Density, by material and method

NaBr·2H2O (P21/c)
- calculated, r2SCAN+rVV10: 2.29 g/cm³
- experiment: 2.176 g/cm³

Li5Ga4 (P-3m1)
- calculated, r2SCAN meta-GGA: 3.91 g/cm³
- calculated, r2SCAN+rVV10: 3.96 g/cm³
- experiment: 3.8 g/cm³ (trigonal, X-ray diffraction)

HfGeTe4 (Cmc21)
- calculated, r2SCAN meta-GGA: 6.791 g/cm³
- calculated, vdW-DF3-opt2: 7.24 g/cm³
- calculated, DFT (PBE): 6.59 g/cm³
- calculated, DFT (PBEsol): 7.451 g/cm³
- calculated, r2SCAN+D4: 7 g/cm³
- calculated, r2SCAN+rVV10: 7.1 g/cm³
- calculated, vdW-DF-cx: 7.4 g/cm³
- calculated, HSE06+D3: 7.75 g/cm³
- experiment: 7.35 g/cm³ (orthorhombic, 113 K, X-ray density)

γ-Sr2GeSe4
- calculated, HSEsol: 4.72 g/cm³
- calculated, DFT (PBE): 4.45 g/cm³
- calculated, DFT (PBEsol): 4.74 g/cm³
- calculated, r2SCAN+rVV10: 4.66 g/cm³
- calculated, r2SCAN meta-GGA: 4.54 g/cm³
- experiment: 4.66 g/cm³ (orthorhombic, calculated from lattice parameters)

MoTe2 (P63/mmc)
- calculated, HSE06+D3: 8.48 g/cm³
- experiment: 7.7 g/cm³ (hexagonal, 298 K)

mazorite (Ba3(PO4)2)
- calculated, HSE06 hybrid DFT: 5.19 g/cm³
- calculated, r2SCAN+rVV10: 5.31 g/cm³
- calculated, DFT (PBE): 5.06 g/cm³
- calculated, DFT (PBEsol): 5.263 g/cm³
- calculated, r2SCAN meta-GGA: 5.22 g/cm³
- experiment: 5.25 g/cm³

trigonal BaSi2 (P-3m1)
- calculated, DFT (PBE): 4.19 g/cm³
- calculated, optB86b-vdW: 4.26 g/cm³
- calculated, vdW-DF-cx: 4.31 g/cm³
- calculated, r2SCAN+rVV10: 4.25 g/cm³
- calculated, DFT (PBEsol): 4.348 g/cm³
- calculated, r2SCAN meta-GGA: 4.2 g/cm³
- experiment: 4.26 g/cm³ (high-pressure form, EuGe2 type)

Mg2La (Fd-3m)
- calculated, DFT (PBEsol): 3.811 g/cm³
- calculated, DFT-LDA: 3.96 g/cm³
- experiment: 3.677 g/cm³